PET-OMat-S (machine-learned potential) predicts that ilmenite-type ZnGeO3 (R-3) (+2.4% biaxial strain in the (0001) plane) has a ΔE vs. the undeformed cell of 14.43 meV/atom and a mean in-plane stress σ∥ (positive = tensile) of 9.095 GPa. PET-MAD-S 1.6 (machine-learned potential) gives TaNi (P4/nmm) (+1.5% biaxial strain in the (001) plane, other dimensions held) a ΔE vs. the undeformed cell of 8.990 meV/atom and a mean in-plane stress σ∥ (positive = tensile) of 6.511 GPa. GGA-PBEsol gives AgGaTe2 (I-42d) (-2.25% uniaxial strain along [110]) a ΔE vs. the undeformed cell of 2.502 meV/atom and a tension-positive uniaxial stress of -1.194 GPa. GGA-PBEsol predicts that Al3BP3As (Pmm2) (+1% biaxial strain parallel to (001), zero out-of-plane strain) has a ΔE vs. the undeformed cell of 2.283 meV/atom and a mean in-plane stress σ∥ (positive = tensile) of 1.980 GPa. rVV10 gives Sb2Se2Te (R-3m) (shear strain of +1.5% between the [11-20] and [0001] directions) a ΔE vs. the undeformed cell of 0.585 meV/atom and a shear stress of 0.414 GPa. GGA-PBEsol gives PbSiO3 (Pm-3m) (biaxially strained by -1.5% in the (001) plane) a ΔE vs. the undeformed cell of 4.173 meV/atom and a mean in-plane stress σ∥ (positive = tensile) of -4.466 GPa. PET-OMAD-S (machine-learned potential) gives Na2CaHfTe4 (P2/m) (-2.4% biaxial strain parallel to (001), zero out-of-plane strain) a ΔE vs. the undeformed cell of 8.581 meV/atom and a mean in-plane stress σ∥ (positive = tensile) of -2.016 GPa. TM predicts that BiO2 (C2/c) (+1% uniaxial strain along [001]) has a ΔE vs. the undeformed cell of 0.391 meV/atom and a tension-positive uniaxial stress of 1.181 GPa. r2SCAN+D3(BJ) gives orthorhombic V2O5 (Pmmn) (biaxially strained by -1.5% in the (100) plane) a ΔE vs. the undeformed cell of 2.461 meV/atom and a mean in-plane stress σ∥ (positive = tensile) of -2.202 GPa. PET-OMAD-S (machine-learned potential) gives Ga2Se2Te (I4_1md) (uniaxial [001] strain of -1%) a ΔE vs. the undeformed cell of 0.263 meV/atom and a tension-positive uniaxial stress of -0.284 GPa. r²SCAN predicts that SrAl2C2 (P-3m1) (biaxially strained by +0.5% in the (0001) plane) has a ΔE vs. the undeformed cell of 0.633 meV/atom and a mean in-plane stress σ∥ (positive = tensile) of 1.494 GPa. r²SCAN predicts that wurtzite SiC (shear strain of +2.4% between the [11-20] and [1-100] directions) has a ΔE vs. the undeformed cell of 3.983 meV/atom and a shear stress of 5.151 GPa.